DFT results

crystal & symmetry & system & theory & remark & result \\
\hline
4H-SiC & - & Ir$_{\mathrm{C}}$, 4H polytype, C k site, charge state -1, Ir relaxed off-site, free-carrier scattering neglected, directionally averaged & PBEsol (partly with r2SCAN force constants) + T-matrix and Boltzmann transport & the same calculation in r2SCAN missed its lab check on dopants that give free carriers; the defect's scattering is probably a little low; from a small supercell, whose images affect the defect strongly & lattice thermal conductivity κ$_{L}$ (300 K, 1e17 defects/cm³) 417 W/m·K; 300 K lattice thermal conductivity at a defect density of 1E18 cm-3 375 W/m·K; κ$_{L}$ at 300 K with 1 × 10¹⁹ defects/cm³ 260 W/m·K; κ$_{latt}$(300 K) at a defect concentration of 1×10²⁰ cm⁻³ 105 W/m·K \\
GaAs & - & Ta$_{\mathrm{Ga}}$, q = +1, 1 unpaired spin, defect density 1e20 cm⁻³, without phonon-carrier scattering & HSE06 (partly with r2SCAN force constants) + T-matrix and Boltzmann transport & the same calculation in r2SCAN missed its lab check on dopants that give free carriers; the defect's scattering is probably a little low; leaves out scattering by the defect's spin or reorientation; from a small supercell, whose images affect the defect strongly; rough, as its distortion may be an artifact of one k-point; the force constants are rough & κ$_{L}$ (300 K, defect IFC perturbation only) 26.1 W/m·K \\
bixbyite In2O3 & Ia-3 & interstitial C, charge +4, no free-carrier scattering, 1e20 defects/cm³ & HSE06 (partly with r2SCAN force constants) + T-matrix and Boltzmann transport & the same calculation in r2SCAN missed its lab check on dopants that give free carriers; the defect's scattering is probably a little low & lattice thermal conductivity at 300 K with a boundary scattering length of 20 nm 2.87 W/m·K; lattice thermal conductivity at 300 K with a boundary scattering length of 100 nm 4.07 W/m·K; lattice thermal conductivity at 300 K with a boundary scattering length of 1000 nm 6.31 W/m·K \\
AlN & - & Mg$_{\mathrm{i}}$, neutral charge state, isotropic average & PBEsol (partly with r2SCAN force constants) + T-matrix and Boltzmann transport & the same calculation in r2SCAN missed its lab check & lattice thermal conductivity κ$_{L}$ (300 K, 1e17 defects/cm³) 311 W/m·K; 300 K lattice thermal conductivity at a defect density of 1E18 cm-3 300 W/m·K; κ$_{L}$ at 300 K with 1 × 10¹⁹ defects/cm³ 231 W/m·K; κ$_{latt}$(300 K) at a defect concentration of 1×10²⁰ cm⁻³ 103 W/m·K; κ$_{L}$ at 300 K with 1 × 10²¹ defects/cm³ 34.9 W/m·K \\